{"compound": "monoclinic GeBPO₅", "space_group": "P2₁/c", "method": "r²SCAN+rVV10", "formation energy [eV/atom]": -2.18}
{"compound": "trigonal Sr₄TaP", "space_group": "P3̄m1", "method": "r2SCAN meta-GGA", "formation energy [eV/atom]": -0.46}
{"compound": "tetragonal ScHfSi", "space_group": "I4/mmm", "method": "r2SCAN meta-GGA", "formation energy [eV/atom]": -0.61}
{"compound": "orthorhombic IrTaNbO₇", "space_group": "Pna2₁", "method": "r²SCAN+rVV10", "formation energy [eV/atom]": -2.33}